Simulation summary

Ca2RuIr3Ga4 (P-4m2)
functional: r²SCAN
mean Bader basin volume (Ca): 13.4 Å³
mean Bader basin volume (Ru): 20.3 Å³
mean Bader basin volume (Ir): 25.9 Å³
mean Bader basin volume (Ga): 14.3 Å³

Ca2SbO2Se2 (C2/m)
functional: r²SCAN
mean Bader basin volume (Ca): 13.4 Å³
mean Bader basin volume (Sb): 16.3 Å³
mean Bader basin volume (O): 14.9 Å³
mean Bader basin volume (Se): 33.7 Å³

RhTaV (P4mm)
functional: r²SCAN
mean Bader basin volume (Ta): 15.2 Å³
mean Bader basin volume (V): 11.5 Å³
mean Bader basin volume (Rh): 18.1 Å³

C10H23NO4 (P-1)
functional: r2SCAN+rVV10
mean Bader basin volume (C): 10.0 Å³
mean Bader basin volume (H): 4.5 Å³
mean Bader basin volume (O): 17.6 Å³
mean Bader basin volume (N): 7.3 Å³

Br5CuSnTl2 (Cmc21)
functional: r2SCAN+rVV10
mean Bader basin volume (Tl): 29.8 Å³
mean Bader basin volume (Cu): 15.6 Å³
mean Bader basin volume (Sn): 24.5 Å³
mean Bader basin volume (Br): 34.2 Å³

AgHfNaTe3 (P21/m)
functional: r2SCAN+rVV10
mean Bader basin volume (Na): 10.4 Å³
mean Bader basin volume (Ag): 20.6 Å³
mean Bader basin volume (Hf): 15.0 Å³
mean Bader basin volume (Te): 40.2 Å³

In6Sc5 (Immm)
functional: r²SCAN
mean Bader basin volume (Sc): 13.4 Å³
mean Bader basin volume (In): 31.7 Å³

FeSc2Sn6 (Cmmm)
functional: r²SCAN
mean Bader basin volume (Sc): 13.2 Å³
mean Bader basin volume (Fe): 14.7 Å³
mean Bader basin volume (Sn): 27.6 Å³